First-principles data

Task: estimate the PBEsol+DMFT result for Zr2TiMnS6 in R3.
Answer: largest lasting moment of a d shell in the paramagnet 4.002 μB and largest instantaneous moment of a d shell 4.102 μB

Task: estimate the PBEsol+DMFT result for VIr3 in P63/mmc.
Answer: largest lasting moment of a d shell in the paramagnet 0.048 μB, largest instantaneous moment of a d shell 1.818 μB and mass enhancement of the quasiparticles 1.053

Task: estimate the PBEsol+DMFT result for titanium monosulphide in P63/mmc.
Answer: largest lasting moment of a d shell in the paramagnet 0.209 μB and largest instantaneous moment of a d shell 1.622 μB

Task: estimate the PBEsol+DMFT result for Co3Pt2NiSi3 in P3m1.
Answer: largest lasting moment of a d shell in the paramagnet 0.205 μB, largest instantaneous moment of a d shell 1.389 μB and mass enhancement of the quasiparticles 1.356

Task: estimate the PBEsol+DMFT result for gallium incorporated on the silicon sublattice (GaSi) in LaMn2BSi2 in P4/mmm (1 in every 8 substituted).
Answer: largest lasting moment of a d shell in the paramagnet 0.745 μB and largest instantaneous moment of a d shell 2.006 μB

Q: What does PBEsol+DMFT give for Mg7NiO8 in P4/mmm?
A: The largest lasting moment of a d shell in the paramagnet is 1.879 μB and the largest instantaneous moment of a d shell is 1.910 μB.

Task: estimate the PBEsol+DMFT result for neutral interstitial thallium (Tl_i) in TlNiGaF6 in P312 (cell size N_atoms = 27).
Answer: largest lasting moment of a d shell in the paramagnet 1.949 μB and largest instantaneous moment of a d shell 1.963 μB

Task: estimate the PBEsol+DMFT result for Hf2Zr3TiN6 in C2/m.
Answer: largest lasting moment of a d shell in the paramagnet 0.152 μB and largest instantaneous moment of a d shell 1.431 μB

Task: estimate the PBEsol+DMFT result for a (110) film of NiFe (about 10 Å thick ({110} on the underlying cubic axes)).
Answer: largest lasting moment of a d shell in the paramagnet 2.699 μB and largest instantaneous moment of a d shell 2.859 μB

Q: What does PBEsol+DMFT give for NiAlS2(110) surface in I-42d (thickness t = 5.5 Å)?
A: The largest lasting moment of a d shell in the paramagnet is 0.878 μB and the largest instantaneous moment of a d shell is 1.076 μB.

Task: estimate the PBEsol+DMFT result for Ta4CoNiAl6 in P2/m.
Answer: largest lasting moment of a d shell in the paramagnet 0.274 μB, largest instantaneous moment of a d shell 1.410 μB and mass enhancement of the quasiparticles 1.150

Q: What does PBEsol+DMFT give for a neutral missing palladium atom (Va_Pd) (site 1 of 4) in YV2Pd9 in P4/mmm (cell size N_atoms = 24)?
A: The largest lasting moment of a d shell in the paramagnet is 1.621 μB and the largest instantaneous moment of a d shell is 2.395 μB.